Simulation summary

CaFe6Ge6 in P6/mmm by r2SCAN meta-GGA => interband contribution to ε_2 at 3 eV 17, interband contribution to ε_2 at 5 eV 12
orthorhombic Sc2InPuO8 in Cmmm by r2SCAN meta-GGA => electron effective mass m* 13.00 m_e
AgTi(SO4)2 in C2/m by r²SCAN+U => average spin moment per Ti atom including induced moments 1 μ_B
monoclinic Na3Ca2PaSe6 in C2/m by r²SCAN+rVV10 shifted to the HSE06 gap => RI (λ = 589 nm, ⊥ ab plane) 2.35, index of refraction along b at a wavelength of 589 nm 2.43, refractive index n along [100] at λ = 589 nm 2.44
monoclinic CsAsIF3 in C2/m by r2SCAN meta-GGA => electron effective mass m* 1.10 m_e
Y6C3S in P21/m by r2SCAN meta-GGA => calculated E_gap 0.00 eV
orthorhombic Sr2Pd5Ga4 in Fmmm by r2SCAN meta-GGA => principal EFG component V_zz at the Sr site -3.81 ×10²¹ V/m², η of the EFG at Sr 0.74, magnitude of the Sr quadrupole coupling constant 28.1 MHz, highest ν_NQR(Sr) 4.47 MHz, principal EFG component V_zz at the Ga site -8.56 ×10²¹ V/m², η of the EFG at Ga 0.42
monoclinic La3Pt4Au2 in C2/m by r2SCAN meta-GGA => average interband ε₂ between 800 and 2500 nm 25
tetragonal YCu4 in I4/mmm by r2SCAN meta-GGA (remark: metallic, and in good metals electrons carry most of the heat) => K/μ 7.18, P-wave velocity V_P 4.17 km/s, shear-wave speed c_s 1.43 km/s, mean sound speed 1.62 km/s, Θ_D 195 K, minimum lattice contribution to the thermal conductivity 0.64 W/m-K
cubic MgFeIr2 in Fm-3m by r2SCAN meta-GGA => E_f -0.29 eV atom⁻¹
orthorhombic NiSnTe in Pmn21 by r2SCAN meta-GGA (remark: metallic, and in good metals electrons carry most of the heat) => K/μ 1.88, P-wave velocity V_P 4.34 km/s, shear-wave speed c_s 2.42 km/s, mean sound speed 2.70 km/s, Θ_D 288 K, minimum lattice contribution to the thermal conductivity 0.66 W/m-K
monoclinic C14H12FeN2O6 in C2/c by r²SCAN+rVV10 => electron effective mass m* 6.40 m_e
orthorhombic NiScAlO4 in Imma by r²SCAN+U => maximum sphere-projected spin moment 1.69 μ_B, energy change from the most favourable altermagnetic order to the most favourable competing order -10 meV per magnetic atom
monoclinic potassium thiogallate in C2/c by r²SCAN shifted to the HSE06 gap => static index of refraction (electronic only) 2.05, high-frequency relative permittivity 4.19, index of refraction n for 589 nm light 2.11, birefringence in the long-wavelength limit 0.018, Δn(589 nm) 0.025, Abbe value 22
tetragonal Ba2NpO4 in I4/mmm by r²SCAN shifted to the HSE06 gap => calculated absorption onset energy minus bandgap 0.44 eV, optical absorption edge at 10 μm⁻¹ (direct transitions only) 3.64 eV, direct absorption coefficient at 589 nm 0.00 per μm, ideal PCE at 0.5 μm absorber thickness (direct transitions only) 3.6 %
orthorhombic HfTi3N2 in Amm2 by r2SCAN meta-GGA => minimum Ti–N interatomic distance 2.08 Å, minimum Hf–N interatomic distance 2.19 Å
monoclinic YbP5 in P21 by r2SCAN meta-GGA => absolute local spin moment on Yb including SOC 0.36 μ_B
cubic K2MgPuO6 in Fm-3m by r2SCAN meta-GGA => net spin moment 0.00 μB per atom
orthorhombic YZnGa in Imm2 by r2SCAN meta-GGA => interband contribution to ε_2 at 0.5 eV 37, interband contribution to ε_2 at 0.75 eV 16, interband contribution to ε_2 at 1 eV 11, interband contribution to ε_2 at 1.25 eV 15, interband contribution to ε_2 at 1.5 eV 28, interband contribution to ε_2 at 2 eV 11
SrCo3(CO3)4 in R3 by HSE06 hybrid DFT => calculated minimum direct band gap 4.68 eV
ZrTa3C4 in I4/mmm by r2SCAN meta-GGA => interband contribution to ε_2 at 0.5 eV 40, interband contribution to ε_2 at 0.75 eV 14, interband contribution to ε_2 at 1 eV 9.6, interband contribution to ε_2 at 1.25 eV 10, interband contribution to ε_2 at 1.5 eV 8.9, interband contribution to ε_2 at 2 eV 5.6
orthorhombic Hf3Zr in Imm2 by r2SCAN meta-GGA => plasma frequency ω_p 4.07 eV, RMS Fermi velocity 4.76 ×10⁵ m/s, product of electrical resistivity ρ and carrier mean free path λ 14.7 ×10⁻¹⁶ Ω m², smallest intraband plasma frequency 4.06 eV, ω_p,max 4.08 eV, product of resistivity and electron mean free path along the most favourable axis 13.5 ×10⁻¹⁶ Ω m²
rhombohedral Ni3Fe2Ti(PO4)6 in R3 by r²SCAN+U => average net Bader charge per Ni atom 1.52 e, average net Bader charge per Fe atom 2.06 e, average net Bader charge per Ti atom 2.46 e, average net Bader charge per P atom 3.90 e, average net Bader charge per O atom -1.44 e
tetragonal Rb3Np2O5F2 in I4/mmm by r²SCAN shifted to the HSE06 gap => calculated absorption onset energy minus bandgap 0.10 eV, optical absorption edge at 10 μm⁻¹ (direct transitions only) 2.79 eV, direct absorption coefficient at 589 nm 0.00 per μm, ideal PCE at 0.5 μm absorber thickness (direct transitions only) 8.0 %